{"compound": "orthorhombic AgBTeSe", "space_group": "I2_12_12_1", "method": "optB88-vdW", "remark": "doubtful: it includes the strain energy of another functional's geometry", "formation energy referenced to the I-42d phases of AgBSe2 and AgBTe2 [meV/atom]": 5.147}